When W2Mo4C5Si [P3m1] is calculated with AM05 (remark: doubtful: it includes the strain energy of another functional's geometry), the heat of formation is -0.2 eV per atom. We ran hybrid DFT (HSE06) on GaZnSrGe₂ [I-4m2] and found that its calculated band gap is 0.0 eV. We ran DFT (PBEsol) on SnPd₆Ta [P4/mmm] and found that its softest optical mode frequency at q = 0 (negative if unstable) is 90.92 cm⁻¹. We ran hybrid DFT (HSE06) on rock-salt CdS [Fm-3m] (-1% biaxial strain in the (110) plane) and found that its calculated band gap is 1.2 eV. In the lab, unstrained CdS (P63mc) shows a band gap of 2.42 eV (bulk).